Simulation summary

When GaPSeSi [P3m1] is calculated with PET-OMat-S+D3(BJ) (machine-learned potential), the formation enthalpy is -0.31 eV/atom. We ran r2SCAN on ScPdSn [F-43m] and found that its formation enthalpy is -0.88 eV/atom. We ran r2SCAN+rVV10 on PtSeS [P2/m] and found that its formation enthalpy is -0.47 eV/atom. We ran PBEsol on AuGaSe2 [R-3m] and found that its formation enthalpy is -0.23 eV/atom. We ran LDA on Ba2CdIn [Fm-3m] and found that its formation enthalpy is -0.38 eV/atom. We ran LDA on HfO8Sn3 [Pmmm] (remark: doubtful: it includes the strain energy of another functional's geometry) and found that its formation enthalpy is -2.40 eV/atom. We ran PBEsol on Cs2RbNbSe3Te [Cm] and found that its formation enthalpy is -1.02 eV/atom. When Al3As4B2Sb [R3m] is calculated with LDA (remark: doubtful: it includes the strain energy of another functional's geometry), the formation enthalpy is 0.06 eV/atom. When BaBiSe3 [C2/m] is calculated with HSE06, the formation enthalpy is -1.08 eV/atom. When Au2LaSi2 [I4/mmm] is calculated with RPA@r2SCAN, the formation enthalpy is -0.60 eV/atom. We ran LDA on Hf2S4Se2Sn [Cm] and found that its formation enthalpy is -1.14 eV/atom. We ran vdW-DF-C09 on NiPtRu2 [Pmmm] and found that its formation enthalpy is 0.12 eV/atom. We ran OFR2 on AgPtSc2 [P4/mmm] and found that its formation enthalpy is -0.78 eV/atom. When Ge2PtSe3S3 [Cm] is calculated with rVV10, the formation enthalpy is -0.29 eV/atom. When Ag2S2SnTe [Imm2] is calculated with SCAN (remark: doubtful: it includes the strain energy of another functional's geometry), the formation enthalpy is -0.22 eV/atom. When Cd2SnSiP4 [I-4] is calculated with mBEEF, the formation enthalpy is -0.19 eV/atom.